DFT results

Compound  Symmetry  System  Method  Remark  Stored defect energy after relaxation [eV]
GaSb  F-43m  recoiling Ga atom, bonded to 4 Sb, 144-atom cell at 0 K, kicked along [-1 0.15 0.55], 46° from pointing at a bonded neighbour, on a line that passes 1.2 Å from the Sb atom 4.9 Å ahead, one trajectory after a recoil of 24.8 eV  HSE06 on r2SCAN geometries  not checked against measurements; the atoms were still rearranging at a trajectory's end  1.55